DFT results

PBEsol (partly with r²SCAN force constants) + T-matrix and Boltzmann transport run on cubic AlAs, S replacing As, N_defect = 1e20 cm^-3, charge state +1, free-carrier scattering omitted (remark: the same calculation in r2SCAN missed its lab check on dopants that give free carriers; the defect's scattering is probably a little low) finished: avg. phonon-defect scattering rate (ΔIFC only, f = 0.5 THz) = 0.00045 ns⁻¹, avg. phonon-defect scattering rate (ΔIFC only, f = 1 THz) = 0.011 ns⁻¹, avg. phonon-defect scattering rate (ΔIFC only, f = 1.5 THz) = 0.11 ns⁻¹, avg. phonon-defect scattering rate (ΔIFC only, f = 2 THz) = 1.3 ns⁻¹, avg. phonon-defect scattering rate (ΔIFC only, f = 3 THz) = 19 ns⁻¹, avg. phonon-defect scattering rate (ΔIFC only, f = 4 THz) = 21 ns⁻¹
r²SCAN + T-matrix and Boltzmann transport run on zinc-blende InP (F-43m), Te on P's site, charge +1, no free-carrier scattering, 1e20 defects/cm³ (remark: this method missed its lab check on dopants that give free carriers; the defect's scattering is probably a little low) finished: avg. phonon-defect scattering rate (ΔIFC only, f = 0.5 THz) = 0.010 ns⁻¹, avg. phonon-defect scattering rate (ΔIFC only, f = 1 THz) = 0.39 ns⁻¹, avg. phonon-defect scattering rate (ΔIFC only, f = 1.5 THz) = 12 ns⁻¹, avg. phonon-defect scattering rate (ΔIFC only, f = 2 THz) = 32 ns⁻¹, avg. phonon-defect scattering rate (ΔIFC only, f = 3 THz) = 11 ns⁻¹
r²SCAN + T-matrix and Boltzmann transport run on wurtzite ZnO (P63mc), interstitial F, charge -1, no free-carrier scattering, 1e20 defects/cm³ (remark: this method missed its lab check on dopants that give free carriers; the defect's scattering is probably a little low) finished: avg. phonon-defect scattering rate (ΔIFC only, f = 1.5 THz) = 2.2 ns⁻¹, avg. phonon-defect scattering rate (ΔIFC only, f = 2 THz) = 6.4 ns⁻¹, avg. phonon-defect scattering rate (ΔIFC only, f = 3 THz) = 41 ns⁻¹, avg. phonon-defect scattering rate (ΔIFC only, f = 4 THz) = 57 ns⁻¹
PBEsol (partly with r²SCAN force constants) + T-matrix and Boltzmann transport run on Ge-I, substitutional Zr, charge q = 0, with off-site relaxation of Zr, n_def = 1×10²⁰ cm⁻³ (remark: the same calculation in r2SCAN missed its lab check; from a small supercell, whose images affect the defect strongly; the host's gap nearly or wholly closes in this functional) finished: avg. phonon-defect scattering rate (ΔIFC only, f = 0.5 THz) = 0.19 ns⁻¹, avg. phonon-defect scattering rate (ΔIFC only, f = 1 THz) = 4.1 ns⁻¹, avg. phonon-defect scattering rate (ΔIFC only, f = 1.5 THz) = 79 ns⁻¹, avg. phonon-defect scattering rate (ΔIFC only, f = 2 THz) = 100 ns⁻¹, avg. phonon-defect scattering rate (ΔIFC only, f = 3 THz) = 73 ns⁻¹, avg. phonon-defect scattering rate (ΔIFC only, f = 4 THz) = 84 ns⁻¹
r²SCAN + T-matrix and Boltzmann transport run on zinc-blende GeSi, Fe interstitial defect, ordered structure, neutral charge state, 2 unpaired electrons, defect concentration 1×10²⁰ cm⁻³ (remark: this method missed its lab check; leaves out scattering by the defect's spin or reorientation; the real, disordered material conducts heat much less well) finished: avg. phonon-defect scattering rate (ΔIFC only, f = 0.5 THz) = 0.0011 ns⁻¹, avg. phonon-defect scattering rate (ΔIFC only, f = 1 THz) = 0.021 ns⁻¹, avg. phonon-defect scattering rate (ΔIFC only, f = 1.5 THz) = 0.16 ns⁻¹, avg. phonon-defect scattering rate (ΔIFC only, f = 2 THz) = 1.1 ns⁻¹, avg. phonon-defect scattering rate (ΔIFC only, f = 3 THz) = 24 ns⁻¹, avg. phonon-defect scattering rate (ΔIFC only, f = 4 THz) = 22 ns⁻¹
PBEsol (partly with r²SCAN force constants) + T-matrix and Boltzmann transport run on 4H-SiC, Pt replacing Si, 4H, Si(h) site, charge state -1, 3 unpaired electrons, free-carrier scattering neglected, defect concentration 1×10²⁰ cm⁻³ (remark: the same calculation in r2SCAN missed its lab check on dopants that give free carriers; the defect's scattering is probably a little low; leaves out scattering by the defect's spin or reorientation; from a small supercell, whose images affect the defect strongly) finished: avg. phonon-defect scattering rate (ΔIFC only, f = 2 THz) = 0.10 ns⁻¹, avg. phonon-defect scattering rate (ΔIFC only, f = 3 THz) = 0.59 ns⁻¹, avg. phonon-defect scattering rate (ΔIFC only, f = 4 THz) = 2.4 ns⁻¹, avg. phonon-defect scattering rate (ΔIFC only, f = 6 THz) = 53 ns⁻¹, avg. phonon-defect scattering rate (ΔIFC only, f = 8 THz) = 130 ns⁻¹, avg. phonon-defect scattering rate (ΔIFC only, f = 12 THz) = 93 ns⁻¹
PBEsol (partly with r²SCAN force constants) + T-matrix and Boltzmann transport run on wurtzite AlN (P63mc), interstitial Zn, neutral, 1e20 defects/cm³ (remark: the same calculation in r2SCAN missed its lab check) finished: avg. phonon-defect scattering rate (ΔIFC only, f = 2 THz) = 0.44 ns⁻¹, avg. phonon-defect scattering rate (ΔIFC only, f = 3 THz) = 3.1 ns⁻¹, avg. phonon-defect scattering rate (ΔIFC only, f = 4 THz) = 37 ns⁻¹, avg. phonon-defect scattering rate (ΔIFC only, f = 6 THz) = 130 ns⁻¹, avg. phonon-defect scattering rate (ΔIFC only, f = 8 THz) = 170 ns⁻¹, avg. phonon-defect scattering rate (ΔIFC only, f = 12 THz) = 160 ns⁻¹
r²SCAN + T-matrix and Boltzmann transport run on C (Fd-3m, #227), Na interstitial defect, N_defect = 1e20 cm^-3, charge state +1, free-carrier scattering omitted (remark: this method missed its lab check on dopants that give free carriers) finished: avg. phonon-defect scattering rate (ΔIFC only, f = 4 THz) = 0.97 ns⁻¹, avg. phonon-defect scattering rate (ΔIFC only, f = 6 THz) = 5.6 ns⁻¹, avg. phonon-defect scattering rate (ΔIFC only, f = 8 THz) = 21 ns⁻¹, avg. phonon-defect scattering rate (ΔIFC only, f = 12 THz) = 120 ns⁻¹, avg. phonon-defect scattering rate (ΔIFC only, f = 16 THz) = 170 ns⁻¹, avg. phonon-defect scattering rate (ΔIFC only, f = 24 THz) = 270 ns⁻¹